DFT results

Task: estimate the GGA-PBEsol result for a neutral hafnium monovacancy (VHf) in MoZr2Hf2C5 (R-3m) (30-atom supercell).
Answer: DOS near EF (about ±0.4 eV) 0.286 states/eV per atom

Q: What does GGA-PBE give for Co2HfSi2 (I4/mmm) (under -1.5% of biaxial strain in the (001) plane (on the ordered crystal's own axes))?
A: The DOS near EF (about ±0.4 eV) is 0.535 states/eV per atom.